{"formula": "K2Ga2As2O7", "sg": "Imm2", "case": "gap: G0W0", "xc": "the Bethe-Salpeter equation (on r²SCAN's bands)", "E_b^BSE (lowest singlet exciton) [eV]": 1.245, "energy of the first bright exciton relative to the lowest singlet exciton [meV]": 0.000, "energy spacing from the lowest singlet exciton (S_1) to the first nondark one [meV]": 0.000, "total oscillator strength f_tot of the first bright exciton [per nm³]": 0.21, "oscillator strength of the first bright exciton along its strongest polarization direction [per nm³]": 0.6, "ΔE_ST [meV]": 839.3}
{"formula": "K₂CaGeCl₆", "sg": "Fm3̄m, no. 225", "xc": "the Bethe-Salpeter equation (on r²SCAN's bands)", "E_b^BSE (lowest singlet exciton) [eV]": 0.814, "energy of the first bright exciton relative to the lowest singlet exciton [meV]": 0.000, "total oscillator strength f_tot of the first bright exciton [per nm³]": 6.48, "oscillator strength of the first bright exciton along its strongest polarization direction [per nm³]": 6.5, "ΔE_ST [meV]": 1086.4}